DFT results

Sr₂Pd₄As₃ in I4̄m2, (100) slab, thickness t = 6.4 Å by GGA-PBEsol => E_surf 1.12 J m-2
In₄As₃Sb in P4̄m2, neutral vacancy on the Sb sublattice (VSb), 32-site supercell, all Δμ = 0 relative to the elemental phases by GGA-PBEsol (remark: doubtful) => defect formation enthalpy ΔHf 2.05 eV
SmSeO₃Cl in Pnma, (010) slab, thickness t = 3.6 Å by HSE => net magnetic moment μ 0.83 Bohr magnetons per atom
Rh₂In₃ in P3̄m1 by r²SCAN+SOC => DOS near EF (about ±0.2 eV) 0.617 states/eV per atom
SiTe in Cmc2₁, 2D slab, 3-layer slab by optPBE-vdW => calculated VBM–CBM gap 0.32 eV; vs measured: bulk SiTe (amorphous): optical gap = 1.24 eV (mobility edge to mobility edge transition, pump-probe reflectivity)
Sr₃Cr₂O₈ in C2, neutral vacancy on the Sr sublattice (VSr) (10-fold site), 26-site supercell, all Δμ = 0 relative to the elemental phases by r²SCAN (remark: doubtful) => defect formation enthalpy ΔHf 5.30 eV
AuAg₃In in R3m, (112̄0) slab, thickness t = 10.4 Å by HSE => DOS near EF (about ±0.2 eV) 0.312 states/eV per atom
Cu₄MnSe₄ in I4̄2m, (001) slab, thickness t = 11.1 Å by BLYP => workfunction 4.14 eV
VW4CrN6 in P3m1, In substituting for Cr, 1 in 4 by GGA-PBEsol => lattice constant a 2.824 Å, lattice parameter c 16.89 Å, volume change per atom 2.922 %
Co₃NiCu₃ in I4mm, (100) slab, thickness t = 3.7 Å by r²SCAN => DOS near EF (about ±0.2 eV) 0.731 states/eV per atom, electron spin polarization in an energy window around EF -58.28 %, max. atomic spin moment ms 2.104 μ_B
YSc₆N₇ in Immm, neutral vacancy on the Sc sublattice (VSc) (site 1 of 3), 28-site supercell, all Δμ = 0 relative to the elemental phases by GGA-PBEsol => defect formation enthalpy ΔHf 9.87 eV
Nb₃TiC₂Ge₂ in P3m1, (112̄0) slab, thickness t = 7.9 Å by HSE (remark: doubtful: it includes the strain energy of another functional's geometry) => E_surf 2.43 J m-2
InAl₂BAs₄ in R3m by PET-OMAD-S (machine-learned potential) => Hill-averaged shear modulus GH 33.93 GPa, VRH Young's modulus 87.60 GPa, elastic constant C11 112.0 GPa, elastic constant C12 46.54 GPa, elastic constant C13 40.26 GPa, elastic constant C33 154.9 GPa
TiRhPtZn in I4̄m2, (100) slab, thickness t = 10.0 Å by HSE => workfunction 4.49 eV
TaMoRu₃Pt₃ in P6̄m2, Pd-on-Pt substitution (PdPt), substituted fraction x = 1/9 by HSE => ΔE_sub 0.59 eV
HfSi₄Ge₂C₇ in Cm by GFN1-xTB (tight binding) => CBM effective mass 0.72 m₀